First-principles data

- reaction cyclo[C(CH3)(O)CHCHCHCH]* → (MeCp)* + O* on Ru(0001): r²SCAN+rVV10//rev-vdW-DF2 (remark: the same calculation in rev-vdW-DF2 missed its lab check) reaction barrier measured from the adsorbed reactant 0.16 eV
- the reaction Ta(NH2)Cl4* → Ta(HCl)(NH)Cl3* on N-terminated ε-TaN(10-11): rev-vdW-DF2 (remark: this method missed its lab check; a bond is so stretched that an adsorbate may be little more than its pieces; the barrier may be far too high, as the path may not begin at the reactant's lowest pose) reaction barrier measured from the adsorbed reactant 1.71 eV
- CH2NH(ads) → CH2(ads) + NH(ads) on TiSi(210) (Si termination, cell axes b < c < a): optB88-vdW//rev-vdW-DF2 (remark: the same calculation in rev-vdW-DF2 missed its lab check) reaction barrier measured from the adsorbed reactant 0.94 eV, transition-state level on the energy profile, with the gas-phase reactant as zero -0.67 eV
- C2H5* → CH3* + CH2* on Si-terminated Mo3Si(110): optB88-vdW//rev-vdW-DF2 (remark: the same calculation in rev-vdW-DF2 missed its lab check) reaction barrier measured from the adsorbed reactant 1.98 eV
- CH3Cl(a) → CH3(a) + Cl(a) on the Si-terminated (111) face of NiSi2: rev-vdW-DF2 (remark: this method missed its lab check) reaction barrier measured from the adsorbed reactant 0.83 eV, transition-state level on the energy profile, with the gas-phase reactant as zero 0.57 eV
- C2H4(ads) → CH2CH(ads) + H(ads) on hexagonal MoSi2(10-11) (Si termination): RPBE//rev-vdW-DF2 reaction barrier measured from the adsorbed reactant 0.97 eV, transition-state level on the energy profile, with the gas-phase reactant as zero 0.08 eV
- breakdown of CCH2CH2CCCHCHC* into CCH2CH2C* and CCHCHC* on an Ir(111) surface carrying a preadsorbed O layer of 5.8 atoms per nm², 1.03 nm² cell: r²SCAN+rVV10//rev-vdW-DF2 (remark: the same calculation in rev-vdW-DF2 missed its lab check on clean surfaces' barriers; the layer rearranges into a higher form than its reference, and a lower one may exist; the barrier may be too high, as the path starts above the reactants' lowest state) reaction barrier measured from the adsorbed reactant 1.61 eV
- elementary step CNH2* → NH2* + C* on NiAl(110) with mixed Al/Ni termination: optB88-vdW//rev-vdW-DF2 (remark: the same calculation in rev-vdW-DF2 missed its lab check) reaction barrier measured from the adsorbed reactant 0.62 eV
- the reaction Rh(cod)(Cp)* → Rh(Cp)* + cod* on Rh(111) precovered with 5.1 O per nm², 1.57 nm² cell, cod: 1,5-cyclooctadiene: r²SCAN+rVV10//rev-vdW-DF2 (remark: the same calculation in rev-vdW-DF2 missed its lab check on clean surfaces' barriers; DFT didn't follow the whole path; the slab's lower magnetic state isn't used) reaction barrier measured from the adsorbed reactant 1.74 eV
- the reaction WO* → W* + O* on W(110): rev-vdW-DF2 (remark: this method missed its lab check) reaction barrier measured from the adsorbed reactant 0.79 eV
- the reaction CH3OH* → CH2OH* + H* on Co/Si-terminated CoSi2(110): RPBE//rev-vdW-DF2 reaction barrier measured from the adsorbed reactant 1.39 eV, transition-state level on the energy profile, with the gas-phase reactant as zero 1.21 eV
- splitting of surface-bound CH3CH(CH)NCHCH into surface-bound CH3C(CH)NCHCH and one hydrogen adatom on the nickel/silicon-terminated (010) face of NiSi (b the shortest axis, c the longest): RPBE//rev-vdW-DF2 reaction barrier measured from the adsorbed reactant 0.93 eV
- bond scission of adsorbed CHOH that gives CH* and OH* on Si-terminated C54-type TiSi2(111): optB88-vdW//rev-vdW-DF2 (remark: the same calculation in rev-vdW-DF2 missed its lab check) reaction barrier measured from the adsorbed reactant 0.31 eV
- the reaction Pt(acac)* → Pt* + acac* on Pt(111), acac: acetylacetonate: r²SCAN+rVV10//rev-vdW-DF2 (remark: the same calculation in rev-vdW-DF2 missed its lab check) reaction barrier measured from the adsorbed reactant 0.67 eV
- reaction Cu(C2H4)* → Cu* + C2H4* on Al-terminated θ-CuAl2(001): rev-vdW-DF2 (remark: this method missed its lab check) reaction barrier measured from the adsorbed reactant 0.18 eV
- surface reaction Mo(NH)Cl(ads) → MoNCl(ads) + H(ads) on the Mo/N-terminated (001) plane of β-Mo2N: r²SCAN+rVV10//rev-vdW-DF2 (remark: the same calculation in rev-vdW-DF2 missed its lab check) reaction barrier measured from the adsorbed reactant 1.11 eV